First-principles data

gaseous Mn(guan)2 (guan: N,N'-diisopropyl-2-dimethylamidoguanidinato) was studied in PBE0-D3(BJ), where its molecular dipole equals 0.27 D, its HOMO level equals -5.39 eV, its calculated E_LUMO − E_HOMO equals 5.11 eV, its E_ZPVE equals 1520.1 kJ mol⁻¹, its S°(298 K) equals 839 J/(mol K) and its harmonic wavenumber of the most intense infrared absorption equals 1527 cm-1.
a neutral P atom interacting with a neutral Kr atom in vacuum (lowest electronic state found, positive if the Kr end is positive) was studied in scalar-relativistic r2SCAN, where its dipole moment at a separation of 0.5 Å equals 0.26 D, its dipole moment at a separation of 0.6 Å equals 2.83 D, its dipole moment at a separation of 0.7 Å equals 3.16 D, its dipole moment at a separation of 0.8 Å equals 3.43 D, its dipole moment at a separation of 0.9 Å equals 3.20 D and its dipole moment at a separation of 1 Å equals 3.08 D.
an isolated pair of neutral He and Tc atoms (lowest electronic state found, positive if the Tc end is positive) was studied in scalar-relativistic r2SCAN, where its dipole moment at a separation of 2.2 Å equals -1.39 D, its dipole moment at a separation of 2.4 Å equals -1.05 D and its dipole moment at a separation of 2.6 Å equals -0.78 D.
a neutral Cl atom interacting with a neutral Ba atom in vacuum (lowest electronic state found, positive if the Ba end is positive) was studied in scalar-relativistic r2SCAN, where its dipole moment at a separation of 0.6 Å equals -1.61 D, its dipole moment at a separation of 0.7 Å equals 0.73 D, its dipole moment at a separation of 0.8 Å equals 2.18 D, its dipole moment at a separation of 0.9 Å equals 1.42 D, its dipole moment at a separation of 1 Å equals 1.17 D and its dipole moment at a separation of 1.1 Å equals 2.73 D.
Within ωB97X-D3(BJ), gaseous MoCl5 is found to have a μ_tot of 1.23 D.
Within ωB97M-V without VV10//ωB97X-D3(BJ), gaseous P4 (name: tetraphosphorus) is found to have a μ_tot of 0.00 D and an isotropic static electronic polarizability of 13.5 Å^3.
Within scalar-relativistic r2SCAN, an isolated pair of neutral Co and Ta atoms (lowest electronic state found, positive if the Ta end is positive) is found to have a dipole moment at a separation of 1.3 Å of 0.69 D, a dipole moment at a separation of 1.4 Å of 0.84 D, a dipole moment at a separation of 1.5 Å of 1.05 D, a dipole moment at a separation of 1.6 Å of 1.25 D, a dipole moment at a separation of 1.8 Å of 1.51 D and a dipole moment at a separation of 2 Å of 1.46 D.
Within PBE0-D3(BJ), gaseous CrBr4 is found to have a molecular dipole of 0.00 D, a HOMO level of -8.38 eV, a calculated E_LUMO − E_HOMO of 3.75 eV, an E_ZPVE of 10.7 kJ mol⁻¹, a S°(298 K) of 397 J/(mol K) and a harmonic wavenumber of the most intense infrared absorption of 383 cm-1.
Within PBE0-D3(BJ), gaseous SbCl2(OtBu) is found to have a molecular dipole of 2.04 D, a HOMO level of -8.17 eV, a calculated E_LUMO − E_HOMO of 6.73 eV, an E_ZPVE of 336.3 kJ mol⁻¹, a S°(298 K) of 449 J/(mol K) and a harmonic wavenumber of the most intense infrared absorption of 972 cm-1.
gaseous Hf(OC6H5)(CH3)2Cp was studied in ωB97X-D3(BJ), where its μ_tot equals 1.81 D.
Within scalar-relativistic r2SCAN, a neutral N atom interacting with a neutral Ne atom in vacuum (lowest electronic state found, positive if the Ne end is positive) is found to have a dipole moment at a separation of 0.3 Å of -0.86 D, a dipole moment at a separation of 0.35 Å of -0.67 D, a dipole moment at a separation of 0.4 Å of -0.18 D, a dipole moment at a separation of 0.45 Å of 0.28 D, a dipole moment at a separation of 0.5 Å of 0.13 D and a dipole moment at a separation of 0.6 Å of -1.28 D.
gaseous Mo(dmae) (name: (2-dimethylaminoethoxo)molybdenum) was studied in ωB97M-V without VV10//ωB97X-D3(BJ), where its μ_tot equals 4.97 D.
Within PBE0-D3(BJ), gaseous PCl2(NHtBu) is found to have a molecular dipole of 3.58 D, a HOMO level of -7.40 eV, a calculated E_LUMO − E_HOMO of 6.58 eV, an E_ZPVE of 374.6 kJ mol⁻¹, a S°(298 K) of 428 J/(mol K) and a harmonic wavenumber of the most intense infrared absorption of 1257 cm-1.
gaseous LuI2 (name: lutetium diiodide) was studied in ωB97M-V without VV10//ωB97X-D3(BJ), where its μ_tot equals 1.82 D.
a neutral B atom interacting with a neutral Mo atom in vacuum (lowest electronic state found, positive if the Mo end is positive) was studied in scalar-relativistic r2SCAN, where its dipole moment at a separation of 1.5 Å equals 4.25 D and its dipole moment at a separation of 1.6 Å equals 4.26 D.
gaseous InMe(NCO) (name: (isocyanato)(methyl)indium) was studied in ωB97M-V without VV10//ωB97X-D3(BJ), where its μ_tot equals 4.51 D.
gaseous NbF5(C2H4) (name: (ethylene)pentafluoroniobium) was studied in ωB97M-V without VV10//ωB97X-D3(BJ), where its μ_tot equals 2.38 D.
Within scalar-relativistic r2SCAN, an isolated pair of neutral F and Kr atoms (lowest electronic state found, positive if the Kr end is positive) is found to have a dipole moment at a separation of 1.6 Å of 0.93 D, a dipole moment at a separation of 1.8 Å of 1.74 D, a dipole moment at a separation of 2 Å of 1.98 D, a dipole moment at a separation of 2.2 Å of 1.86 D and a dipole moment at a separation of 2.4 Å of 1.61 D.
Within PBE0-D3(BJ), gaseous PbF3 is found to have a molecular dipole of 3.38 D, a HOMO level of -9.40 eV, a calculated E_LUMO − E_HOMO of 2.94 eV, an E_ZPVE of 11.3 kJ mol⁻¹, a S°(298 K) of 332 J/(mol K) and a harmonic wavenumber of the most intense infrared absorption of 516 cm-1.
gaseous TiH3(SH) (name: trihydrido(sulfanyl)titanium) was studied in ωB97M-V without VV10//ωB97X-D3(BJ), where its μ_tot equals 0.67 D.
Within ωB97M-V without VV10//ωB97X-D3(BJ), gaseous HfCl2(NEt2) (name: dichloro(diethylamido)hafnium) is found to have a μ_tot of 3.67 D.
Within scalar-relativistic r2SCAN, a neutral Ca atom interacting with a neutral Cu atom in vacuum (lowest electronic state found, positive if the Cu end is positive) is found to have a dipole moment at a separation of 1.8 Å of -0.68 D, a dipole moment at a separation of 2 Å of -0.83 D and a dipole moment at a separation of 2.2 Å of -1.13 D.
gaseous Sb(vinyl)Cl2 was studied in PBE0-D3(BJ), where its molecular dipole equals 3.34 D, its HOMO level equals -7.75 eV, its calculated E_LUMO − E_HOMO equals 5.90 eV, its E_ZPVE equals 115.7 kJ mol⁻¹, its S°(298 K) equals 371 J/(mol K) and its harmonic wavenumber of the most intense infrared absorption equals 352 cm-1.
a neutral Co atom interacting with a neutral Nb atom in vacuum (lowest electronic state found, positive if the Nb end is positive) was studied in scalar-relativistic r2SCAN, where its dipole moment at a separation of 2 Å equals 1.57 D.